[PBE] BaSrTi2O6 (space group Pm), -1.2% biaxial strain in the (001) plane: cell parameter a = 3.992 angstrom, b-axis length = 3.912 angstrom, length of lattice vector c = 8.243 angstrom, mass per unit volume = 5.375 g/cm3, average nearest-neighbor distance ⟨dNN⟩ = 2.052 angstrom, shortest Ba–neighbor distance in the first coordination shell = 2.782 angstrom
[LDA] Y3Sc2GaN6 (space group Cm), on the lattice of Y3Sc2InN6: calculated energy band gap = 0.35 eV
[WC] beta-Si3N4 (space group P63/m), at 10 GPa: mh* (harmonic average over directions) = 0.982 mₑ
[optB86b-vdW] HfSn3Se6S2, ultrathin sheet (remark: doubtful: the gap is so narrow that the bands may be inverted): CBM effective mass = 0.37 mₑ
[AM05] Cs2PbGeI6 (space group No. 123), at 1.5 gigapascals: mh* (harmonic average over directions) = 0.071 mₑ
[rigid-ion Morse (force field)] Ca3MnO4 (space group C2/m), -0.5% biaxial strain in the (010) plane: strain energy per atom = 0.462 meV/atom, average in-plane normal stress (+ tensile, − compressive) = -1.134 GPa
[PBEsol] Au4Li (space group No. 166), under biaxial strain of -1% in the (0001) plane: density of states N(E) averaged over approximately EF ± 0.2 eV = 0.278 states/eV per atom
[PBEsol] MgCdS2 (space group No. 166), under biaxial strain of -1.5% in the (0001) plane: mh* (harmonic average over directions) = 0.689 mₑ